r2SCAN+rVV10 gives a free-standing (011) film of 8 cation layers cut from polar orthorhombic (Pca21) Hf0.5Zr0.5O2 (polar axis c, Hf and Zr in alternate planes, at -1.5% biaxial strain, with 1 × (OH⁻ added on the positive face and H⁺ added on the negative face) per 36 Å² cell) (remark: not checked against measurements) a spacing between cation layers 1 and 2 (counted from the polarization's positive face) of 1.428 Å, a spacing between cation layers 2 and 3 (counted from the polarization's positive face) of 1.989 Å, a spacing between cation layers 3 and 4 (counted from the polarization's positive face) of 1.755 Å, a spacing between cation layers 4 and 5 (counted from the polarization's positive face) of 1.855 Å, a spacing between cation layers 5 and 6 (counted from the polarization's positive face) of 1.770 Å and a spacing between cation layers 6 and 7 (counted from the polarization's positive face) of 1.888 Å. LAK on r2SCAN geometries gives a Ga atom (bonded to 5 O; 3.93 Å from the defect) at an O vacancy (charge 0; the missing O was bonded to 2 In and 1 Ga; nearest metals In at 1.4 Å, Ga at 1.7 Å, In at 2.2 Å, Ga at 3.7 Å and Ga at 3.7 Å) in amorphous form of InGaZnO₄ (remark: such values missed their lab check; a learned potential made the glass) a quadrupole coupling C_Q of ⁷¹Ga of 15.0 MHz. HSE06 at r2SCAN's lattice gives Si-site Al paired with Si-site C in low quartz (silicon(IV) oxide) (charge -1, C1 symmetry) a bond length C-O (the shortest at the defect) of 1.321 Å. r2SCAN ΔSCF on r2SCAN+rVV10 geometries gives an N atom (in C2H6N; bonded to 2 C, and to Ti of the surface) of the adsorbed product of the step Hf(NMe2)4 → Hf(NMe2)3* + NMe2* on clean TiN(100) slab (coverage 0.86 per nm²) (remark: its lab check passed, but had no case like this; the program warned about the relaxation's electronic state; the product may have lower forms; the hole is probably overscreened in this small cell) a core-level N 1s binding energy (from the Fermi level, calibrated to one measured line) of 398.01 eV, a core-level N 1s binding-energy shift (relative to the substrate's own line) of 0.79 eV and a final-state (screening) part of the N 1s shift (relative to the substrate's own line) of 1.05 eV. LAK on r2SCAN geometries predicts that an O atom (bonded to 3 In at 2.09 to 2.13 Å) in amorphous In-Ga-Zn oxide (In:Ga:Zn = 5:1:6) (defect-free, quenched sample 3) (remark: such values missed their lab check; a learned potential made the glass) has a quadrupole coupling C_Q of ¹⁷O of 2.63 MHz. ωB97X-D3(BJ) gives gaseous AlCl3(NH3) (name: amminetrichloroaluminium) a Al-Cl distance (center to ligand) of 2.108 Å, a Al-N distance of 1.997 Å, a Cl-Al-Cl angle of 116 degrees and a Cl-Al-N angle of 101 degrees. PBE0-D3(BJ)//ωB97X-D3(BJ) gives the gas-phase ion-pair formation e⁻ + GaBr3(NCMe) → GaBr2(NCMe)⁺ + Br⁻ + e⁻ (NCMe: acetonitrile) (remark: not checked against measurements) a thermochemical threshold energy at 0 K of 6.68 eV. r2SCAN-D4//ωB97X-D3(BJ) gives the gas-phase dissociation SbFBr2 → SbFBr + Br (remark: not checked against measurements) a bond dissociation energy at 0 K of 2.95 eV. r2SCAN predicts that interstitial F at the Frank partial of interstitial type in Si (Fd-3m) (Burgers vector 1/3⟨111⟩, line along ⟨110⟩, fault plane (111), core structure: 5/7 ring, with every atom fourfold, one defect per 15.4 Å of line) has a distance from F to its nearest atom (at the core, charge +1) of 1.81 Å, a Löwdin charge of F (at the core, charge +1) of -0.42 e, a distance of its best site from the core's centre (charge +1) of 2.8 Å and an excess Voronoi volume of its best site in the clean core (charge +1) of 3.8 %. scalar-relativistic MP2 gives the technetium–indium neutral-atom pair in isolation (lowest electronic state found, relative to the separate atoms) (remark: not checked against measurements) an interaction energy (0.9 Å apart) of 359.1 eV, an interaction energy (1 Å apart) of 228.7 eV, an interaction energy (1.1 Å apart) of 149.4 eV, an interaction energy (1.2 Å apart) of 98.21 eV, an interaction energy (1.3 Å apart) of 64.63 eV and an interaction energy (1.4 Å apart) of 42.62 eV. r2SCAN-D4//ωB97X-D3(BJ) gives the gas-phase dissociative electron attachment e⁻ + CF3CF2CHF2 → C2F5 + CHF2⁻ (parent molecule: 1,1,1,2,2,3,3-heptafluoropropane) (remark: not checked against measurements) a thermochemical threshold energy at 0 K of 3.07 eV. transition-state theory on rev-vdW-DF2//r2SCAN+rVV10 predicts that RuO4 adsorbed on a full inhibitor layer of ethanethiol (bound by EtSH → C2H5S* + ½ H2; 6.1 per nm²), less one molecule per cell, on bare Cu(111) (1.48 nm² cell, gas at 10 Pa) (remark: not checked against measurements; the inhibitors move aside, over an unknown barrier; with estimated vibrations) has a log10 of the equilibrium fractional coverage by the intact molecule, ignoring reactions (250 °C) of 0.0.